Simulation summary

Within TASK, an O vacancy near the interface of monoclinic HfO2(001) on amorphous SiO2 (0.2 Å into the monoclinic HfO2 from interface 1, at a site bonded to 2 Hf + 1 Si) (remark: one site in one model; the same calculation in HSE06 missed its lab check) is found to have a transition level above valence band of monoclinic HfO2 (0/-1) of 4.92 eV.